{"compound": "the Σ43 (335)[1-10] symmetric tilt grain boundary in rock-salt TiC", "method": "RPBE", "remark": "not checked against measurements", "specific grain boundary energy [J/m2]": 1.728}
{"compound": "pair of neutral Na and Cs atoms in vacuum", "system": "spin treatment: unrestricted, state: lowest found", "method": "scalar-relativistic r2SCAN", "net number of unpaired electrons at 0.6 Å": 2, "net number of unpaired electrons at 0.7 Å": 0.00, "net number of unpaired electrons at 0.8 Å": 0.00, "net number of unpaired electrons at 0.9 Å": 0.00, "net number of unpaired electrons at 1 Å": 0.00, "net number of unpaired electrons at 1.1 Å": 0.00}
{"compound": "adsorbed Pd atom on suspended single-layer penta-PdSe2", "method": "dielectric-dependent range-separated hybrid r2SCAN", "remark": "such values missed their lab check", "transition level ε(+1/0) measured from the VBM [eV]": 0.45, "donor ionization energy (+1/0) [eV]": 2.36, "position of the +1/0 defect transition level relative to E_vac [eV]": -5.85, "acceptor ionization energy (0/-1) [eV]": 2.03, "transition level ε(0/-1) measured down from the CBM [eV]": 0.77, "position of the 0/-1 defect transition level relative to E_vac [eV]": -4.27}
{"compound": "bare Cu(111) surface", "system": "reaction Hf(NMe2)4 → C8H23HfN4* + H* (by C-H scission; Hf(NMe2)4 = tetrakis(dimethylamido)hafnium) at a full inhibitor layer of 1,2,4-triazole (bound by triazole → C2H2N3* + ½ H2; 5.4 per nm²), 1.48 nm² surface unit cell, gas-phase pressure of 10 Pa", "method": "transition-state theory on r2SCAN+rVV10", "remark": "not checked against measurements; the inhibitors move aside, over an unknown barrier; with estimated vibrations", "activation energy for reaction out of the adsorbed state from the Arrhenius equation at 250 °C [eV]": 1.29, "base-10 logarithm of the Arrhenius A factor for reaction from the adsorbed precursor state in s⁻¹ at 250 °C": 13.1, "lg(k/s⁻¹) for the reaction starting from the adsorbed state, 250 °C": 0.6, "log10 of the reverse rate constant in s⁻¹ at 250 °C": -0.8, "log10 of the reaction probability per surface collision at 250 °C": -4.0}